First-principles data

Crystal, Symmetry, System, Theory, Result
Ga2Al2C3, R-3m, "(11-20) facet, thickness t = 6.7 Å", DFT-PBE, average nearest-neighbor distance 1.974 Å; z_max − z_min of the slab's atomic positions 5.219 Å; shortest nearest-neighbor distance 1.954 Å
NbFeCoSi, F-43m, -, DFT-PBEsol, magnetization M 0.49 Bohr magnetons per atom